amorphous Co–Zr–Fe–B (56 at.% Co, 17 at.% Zr, 12 at.% Fe and 15 at.% B) / DFT (r2SCAN) (remark: a learned potential made the glass) / harmonic heat capacity (100 K): 0.221 J/(g K) / harmonic heat capacity (150 K): 0.299 J/(g K) / harmonic heat capacity (200 K): 0.344 J/(g K) / harmonic heat capacity (250 K): 0.371 J/(g K) / harmonic heat capacity (300 K): 0.388 J/(g K) / harmonic heat capacity (400 K): 0.408 J/(g K)
a-NiW / DFT (r2SCAN) (remark: a learned potential made the glass) / harmonic heat capacity (100 K): 0.130 J/(g K) / harmonic heat capacity (150 K): 0.163 J/(g K) / harmonic heat capacity (200 K): 0.180 J/(g K) / harmonic heat capacity (250 K): 0.188 J/(g K) / harmonic heat capacity (300 K): 0.193 J/(g K) / harmonic heat capacity (400 K): 0.198 J/(g K)
glassy In–Al–W–Zn–O (20.5 at.% In, 9.5 at.% Al, 4.6 at.% W, 3.4 at.% Zn and 62 at.% O) / r2SCAN+rVV10 (remark: a learned potential made the glass) / harmonic heat capacity (500 K): 0.474 J/(g K) / harmonic heat capacity (600 K): 0.491 J/(g K)
a-CoB (atomic ratio Co:B = 77:23) / DFT (r2SCAN) (remark: a learned potential made the glass) / harmonic heat capacity (500 K): 0.489 J/(g K) / harmonic heat capacity (600 K): 0.498 J/(g K)
glassy Ge–Si–O (18.3 at.% Ge, 15 at.% Si and 66.7 at.% O) / r2SCAN+rVV10 (remark: a learned potential made the glass; the cells have voids) / harmonic heat capacity (500 K): 0.725 J/(g K) / harmonic heat capacity (600 K): 0.765 J/(g K)
amorphous Al72Si28 oxide / r2SCAN+rVV10 (remark: a learned potential made the glass) / harmonic heat capacity (100 K): 0.232 J/(g K) / harmonic heat capacity (150 K): 0.400 J/(g K) / harmonic heat capacity (200 K): 0.548 J/(g K) / harmonic heat capacity (250 K): 0.671 J/(g K) / harmonic heat capacity (300 K): 0.770 J/(g K) / harmonic heat capacity (400 K): 0.912 J/(g K)
glassy Al–Hf–Si–O (19.4 at.% Al, 13.2 at.% Hf, 4 at.% Si and 63.4 at.% O) / r2SCAN+rVV10 (remark: a learned potential made the glass) / harmonic heat capacity (100 K): 0.149 J/(g K) / harmonic heat capacity (150 K): 0.239 J/(g K) / harmonic heat capacity (200 K): 0.315 J/(g K) / harmonic heat capacity (250 K): 0.376 J/(g K) / harmonic heat capacity (300 K): 0.424 J/(g K) / harmonic heat capacity (400 K): 0.489 J/(g K)
glassy AsSbTe (atomic ratio As:Sb:Te = 20:38:42) / r2SCAN+rVV10 (remark: a learned potential made the glass) / harmonic heat capacity (500 K): 0.215 J/(g K) / harmonic heat capacity (600 K): 0.216 J/(g K)
amorphous Ta54Nb21Zr15Hf10 oxide / r2SCAN+rVV10 (remark: a learned potential made the glass) / harmonic heat capacity (500 K): 0.397 J/(g K) / harmonic heat capacity (600 K): 0.411 J/(g K)
amorphous Fe46Ni30P24 / DFT (r2SCAN) (remark: a learned potential made the glass) / harmonic heat capacity (100 K): 0.253 J/(g K) / harmonic heat capacity (150 K): 0.346 J/(g K) / harmonic heat capacity (200 K): 0.397 J/(g K) / harmonic heat capacity (250 K): 0.427 J/(g K) / harmonic heat capacity (300 K): 0.444 J/(g K) / harmonic heat capacity (400 K): 0.464 J/(g K)
amorphous Co67B12Fe11Y10 / DFT (r2SCAN) (remark: a learned potential made the glass) / harmonic heat capacity (500 K): 0.428 J/(g K) / harmonic heat capacity (600 K): 0.434 J/(g K)
glassy Ti–Ta–Bi–O (18.5 at.% Ti, 8.3 at.% Ta, 6.3 at.% Bi and 67 at.% O) / r2SCAN+rVV10 (remark: a learned potential made the glass) / harmonic heat capacity (500 K): 0.465 J/(g K) / harmonic heat capacity (600 K): 0.482 J/(g K)
glassy Hf–Si–La–O (19.9 at.% Hf, 8.2 at.% Si, 6.2 at.% La and 65.6 at.% O) / r2SCAN+rVV10 (remark: a learned potential made the glass) / harmonic heat capacity (100 K): 0.138 J/(g K) / harmonic heat capacity (150 K): 0.202 J/(g K) / harmonic heat capacity (200 K): 0.252 J/(g K) / harmonic heat capacity (250 K): 0.290 J/(g K) / harmonic heat capacity (300 K): 0.319 J/(g K) / harmonic heat capacity (400 K): 0.358 J/(g K)
glassy SiBC:H (8 at.% Si, 23 at.% B, 43 at.% C and 26 at.% H, density 2.093 g/cm³) / r2SCAN+rVV10 (remark: a learned potential made the glass) / harmonic heat capacity (100 K): 0.189 J/(g K) / harmonic heat capacity (150 K): 0.376 J/(g K) / harmonic heat capacity (200 K): 0.578 J/(g K) / harmonic heat capacity (250 K): 0.779 J/(g K) / harmonic heat capacity (300 K): 0.967 J/(g K) / harmonic heat capacity (400 K): 1.28 J/(g K)
glassy AsTeSe (atomic ratio As:Te:Se = 30:59:11) / r2SCAN+rVV10 (remark: a learned potential made the glass) / harmonic heat capacity (100 K): 0.186 J/(g K) / harmonic heat capacity (150 K): 0.209 J/(g K) / harmonic heat capacity (200 K): 0.219 J/(g K) / harmonic heat capacity (250 K): 0.224 J/(g K) / harmonic heat capacity (300 K): 0.227 J/(g K) / harmonic heat capacity (400 K): 0.230 J/(g K)
glassy Zn–Si–W–O (27.3 at.% Zn, 10.7 at.% Si, 3.3 at.% W and 58.7 at.% O) / r2SCAN+rVV10 (remark: a learned potential made the glass) / harmonic heat capacity (500 K): 0.594 J/(g K) / harmonic heat capacity (600 K): 0.618 J/(g K)